First-principles data

orthorhombic CdAl2O4 (Imma, #74) (keeping the CdFe2O4 lattice) was studied in HSE06, where its average nearest-neighbor distance equals 1.946 Å and its first-shell ⟨d⟩ at the Al site equals 1.990 Å.